At the TM level, the (100) orthorhombic Ti-Cu compound Ti5Cu surface in Cmmm (4.0 Å film) shows a density of states within about 0.2 eV of the Fermi level of 1.510 states/eV per atom.
According to LDA, the (10-10) hexagonal Zr-Au-In compound ZrAuIn surface in P-62m (12.4 Å film) has a density of states within about 0.2 eV of the Fermi level of 0.829 states/eV per atom.
According to LDA, tetragonal magnesium lanthanum palladium silicide MgLaPdSi2 in I-4m2 has a density of states within about 0.2 eV of the Fermi level of 0.259 states/eV per atom.
According to r2SCAN, the (0001) rhombohedral Zn-In-Ga compound Zn6InGa8 surface in R-3 (9.4 Å film) has a density of states within about 0.2 eV of the Fermi level of 0.371 states/eV per atom.
At the LDA level, a sheet of hexagonal titanium selenide TiSe2 in P63/mmc (1 layer) shows a density of states within about 0.2 eV of the Fermi level of 0.322 states/eV per atom.
According to r2SCAN, cubic YSn3 has a density of states within about 0.2 eV of the Fermi level of 0.523 states/eV per atom and a mean Fermi velocity of 7.784 10⁵ m/s.
At the LDA level, the (110) orthorhombic hafnium zirconium nitride Hf3Zr6N surface in Cmc21 (8.3 Å film) shows a density of states within about 0.2 eV of the Fermi level of 1.179 states/eV per atom.
At the r²SCAN+SOC level, the (101) tetragonal Hf4SiP surface in P4/mcc (8.1 Å film) shows a density of states within about 0.2 eV of the Fermi level of 0.619 states/eV per atom.
At the r²SCAN+rVV10 level, the (001) monoclinic strontium iron nitride SrFeN2 surface in P21/c (12.3 Å film) shows a density of states within about 0.2 eV of the Fermi level of 0.496 states/eV per atom.
At the LDA level, orthorhombic ytterbium cerium selenide YbCeSe3 in Cmcm shows a density of states within about 0.2 eV of the Fermi level of 2.322 states/eV per atom.
At the HISS level, a (101) film of V-Pd-Cu compound VPd3Cu2 (about 13 Å thick ({301} on the underlying tetragonal axes), with Au for the outermost Cu) shows a density of states within about 0.2 eV of the Fermi level of 0.370 states/eV per atom.
According to r²SCAN+rVV10, the (101) tetragonal thorium germanide Th2Ge surface in I4/mcm (4.6 Å film) has a density of states within about 0.2 eV of the Fermi level of 0.916 states/eV per atom.
At the SOGGA level, the (101) tetragonal scandium antimonide Sc2Sb surface in P4/nmm (11.0 Å film) shows a density of states within about 0.2 eV of the Fermi level of 1.449 states/eV per atom.
According to r2SCAN, a (100) film of Pd-Au-Ag compound PdAuAg (about 9 Å thick (on the ordered crystal's own axes), with Cd for the outermost Ag) has a density of states within about 0.2 eV of the Fermi level of 0.357 states/eV per atom.
At the optB88-vdW level, the (101) tetragonal Nb-Ir-Rh compound Nb5Ir4Rh surface in P4/mmm (11.2 Å film) shows a density of states within about 0.2 eV of the Fermi level of 0.811 states/eV per atom.
According to HSE06, trigonal Mg-Sc-Pd compound Mg2ScPd2 in P-3m1 has a density of states within about 0.2 eV of the Fermi level of 0.449 states/eV per atom.
At the vdW-DF-C09 level, tetragonal Mg-Al-Sn compound Mg4AlSn in P4/mmm shows a density of states within about 0.2 eV of the Fermi level of 0.347 states/eV per atom.
According to r2SCAN, the (10-10) hexagonal Hf-Pt-Ni-Al compound Hf3Pt2NiAl3 surface in P-62m (18.3 Å film) (remark: doubtful) has a density of states within about 0.2 eV of the Fermi level of 0.426 states/eV per atom.
According to PBEsol, La3Y2Au3 in Immm has a density of states within about 0.2 eV of the Fermi level of 0.987 states/eV per atom, a shear modulus (Hill average) of 20.38 GPa, a Young's modulus (Hill average) of 54.95 GPa, a Poisson's ratio (Hill average) of 0.348, a longitudinal speed of sound in a polycrystal of 3.097 km/s and a transverse speed of sound in a polycrystal of 1.494 km/s.
At the PBEsol+D3(BJ) level, tetragonal Ba-Ag compound Ba2Ag in I4/mmm shows a density of states within about 0.2 eV of the Fermi level of 1.057 states/eV per atom and a mean Fermi velocity of 3.625 10⁵ m/s.
At the LDA+U level, a (001) film of yttrium antimonide Y2Sb (about 8 Å thick, with Lu for the outermost Y) shows a density of states within about 0.2 eV of the Fermi level of 0.821 states/eV per atom.
At the SOGGA level, the (100) orthorhombic nickel sulfide NiS2 surface in Pnnm (18.1 Å film) shows a density of states within about 0.2 eV of the Fermi level of 0.716 states/eV per atom.
At the HSE06 level, the (110) surface of ScAu2Al in Fm-3m (6.9 Å film) (remark: doubtful) shows a density of states within about 0.2 eV of the Fermi level of 0.370 states/eV per atom.
At the HSE06 level, the (110) tetragonal Ba-Y-In compound BaYIn2 surface in P4/mmm (11.0 Å film) shows a density of states within about 0.2 eV of the Fermi level of 0.397 states/eV per atom.
According to r2SCAN, the (10-10) hexagonal Ta-Pt-Al compound Ta2PtAl3 surface in P63/mmc (13.4 Å film) has a density of states within about 0.2 eV of the Fermi level of 0.452 states/eV per atom.
According to r2SCAN, hexagonal scandium nitride Sc2N in P63mc has a density of states within about 0.2 eV of the Fermi level of 0.704 states/eV per atom.
At the PBEsol level, a (100) film of Pd-Au compound Pd4Au5 (about 8 Å thick ({110} on the underlying cubic axes)) shows a density of states within about 0.2 eV of the Fermi level of 0.931 states/eV per atom.
According to PBEsol, a (110) film of Cr-Zn compound CrZn4 (about 13 Å thick ({210} on the underlying cubic axes), with Cu for the outermost Zn) has a density of states within about 0.2 eV of the Fermi level of 0.429 states/eV per atom and a spin polarisation near the Fermi level of -17.25 %.
According to PBEsol, the (100) surface of FeRh2Co in I-4m2 (5.5 Å film) has a density of states within about 0.2 eV of the Fermi level of 1.587 states/eV per atom, a spin polarisation near the Fermi level of -17.37 % and a largest spin moment on one atom of 3.067 μB.
According to AM05, monoclinic tantalum niobium molybdenum phosphide TaNbMoP3 in Cm has a density of states within about 0.2 eV of the Fermi level of 0.392 states/eV per atom.
According to PBEsol, a (010) film of Mn-Ir compound MnIr5 (about 11 Å thick, with Pt for the outermost Ir) has a density of states within about 0.2 eV of the Fermi level of 0.937 states/eV per atom, a spin polarisation near the Fermi level of 34.74 % and a largest spin moment on one atom of 2.933 μB.
At the HSE06 level, the (110) surface of Nb5Mo4Co in P4/mmm (6.8 Å film) shows a density of states within about 0.2 eV of the Fermi level of 0.695 states/eV per atom, a spin polarisation near the Fermi level of -8.24 % and a largest spin moment on one atom of 1.952 μB.